Formula	Symmetry	System	Theory	Remark	Result
tetragonal TiBaSe3	P4mm, tetragonal	-	r2SCAN+D3(BJ)	-	N(E) within ~0.2 eV of E_F 0.144 states/eV per atom
hexagonal Sr2Si3Al	P-6m2, hexagonal	on the lattice of Sr2Ga3Al	r2SCAN+SOC	doubtful	N(E) within ~0.2 eV of E_F 0.449 states/eV per atom
Ta3In	Pm-3n	-	MS-PBEl	-	N(E) within ~0.2 eV of E_F 1.384 states/eV per atom
orthorhombic TaSi2	Cmcm, orthorhombic	on the lattice of ZrSi2	r2SCAN+SOC	-	N(E) within ~0.2 eV of E_F 0.407 states/eV per atom
trigonal InAgAu2Pd	P3m1, trigonal	-	TM	-	N(E) within ~0.2 eV of E_F 0.349 states/eV per atom
rhombohedral Ti2SnSe6	R-3, rhombohedral	-	r2SCAN+D3(BJ)-ATM	-	N(E) within ~0.2 eV of E_F 0.200 states/eV per atom
tetragonal Ag3YP	P4mm, tetragonal	on the lattice of YPt3P	mBEEF	-	N(E) within ~0.2 eV of E_F 0.311 states/eV per atom
orthorhombic CuSi	Immm, orthorhombic	at 5 GPa	HSE06 hybrid DFT	-	N(E) within ~0.2 eV of E_F 0.191 states/eV per atom; mean Fermi velocity ⟨v_F⟩ 10.04 10⁵ m/s